Calculated properties

rVV10 gives Sn substituting for Al in Cu3AlTe4 [P-43m] (1 in 4) an average DOS within approximately ±0.4 eV of the Fermi level of 0.494 states/eV per atom.
r²SCAN gives a Va(Hf)^{0} center (next to 12 Co, 3 Cr and 1 Hf) in rhombohedral Co8 Cr1 Hf3 [R3m, rhombohedral] (36-atom cell) an average DOS within approximately ±0.4 eV of the Fermi level of 0.887 states/eV per atom, a spin polarization near the Fermi level of -41.14 %, a total spin moment per cell of 41.61 Bohr magnetons and a maximum atom-resolved spin moment of 3.327 Bohr magnetons.
r2SCAN+SOC gives PtCu6Zn [P4/mmm] an average DOS within approximately ±0.4 eV of the Fermi level of 0.281 states/eV per atom.
HSE12s predicts that cubic ordered Na0.625Li0.375 [Im-3m, cubic] has an average DOS within approximately ±0.4 eV of the Fermi level of 0.448 states/eV per atom.
GGA-PBEsol gives Co substituting for Ge in Hf5Ge3 [P63/mcm] (1 in 12) an average DOS within approximately ±0.4 eV of the Fermi level of 0.589 states/eV per atom.
r2SCAN+rVV10 gives Pt substituting for Cu in ScNiCu [I4mm] (1 in 9) an average DOS within approximately ±0.4 eV of the Fermi level of 0.683 states/eV per atom.
LDA predicts that orthorhombic Cu4 Ti1 (100) [Pnma, orthorhombic] (6.7 Å film) has an average DOS within approximately ±0.4 eV of the Fermi level of 0.687 states/eV per atom.
MS0 predicts that Cd substituting for In in Rh7In [Fm-3m] (1 in 4) has an average DOS within approximately ±0.4 eV of the Fermi level of 0.962 states/eV per atom.
vdW-DF2 predicts that a Ta(V) center in trigonal Cr1 Mo2 N4 V1 [P3m1, trigonal] (1 in 4) has an average DOS within approximately ±0.4 eV of the Fermi level of 0.430 states/eV per atom, a total spin moment per cell of 0.003 Bohr magnetons and a maximum atom-resolved spin moment of 0.001 Bohr magnetons.
r2SCAN+SOC gives a Hg(In) center in tetragonal Cu3 Ge4 In1 Sr2 [P-4m2, tetragonal] (1 in 4) an average DOS within approximately ±0.4 eV of the Fermi level of 0.317 states/eV per atom.
optB88-vdW predicts that a Cd(Al) center (4-fold site) in tetragonal Al3 Cu1 La2 Zn4 [P-4m2, tetragonal] (6.67% Cd) has an average DOS within approximately ±0.4 eV of the Fermi level of 0.463 states/eV per atom.
HSEsol gives a Sb(As) center in monoclinic As2 N1 Ru2 Sr2 [C2/m, monoclinic] (1 in 8) an average DOS within approximately ±0.4 eV of the Fermi level of 0.387 states/eV per atom.